First-principles data

Within GGA-PBE, rutile titanium(IV) oxide [P4₂/mnm, #136] (+1.5% (001) biaxial strain) (remark: doubtful) is found to have a conduction-band effective mass of 0.83 m_0. In the lab, unstrained TiO2 (anatase, I41/amd) shows an electron mass of 1 m_e (smallest effective mass, slightly oxygen-deficient).

Within GGA-PBE, In₄NAs₃ [Pmm2, #25] (under biaxial strain of +2% in the (010) plane, other dimensions fixed) is found to have a theoretical band gap of 0.00 eV.